r2SCAN run on K2SiN2 (Ibam) finished: formation enthalpy = -0.7 eV atom⁻¹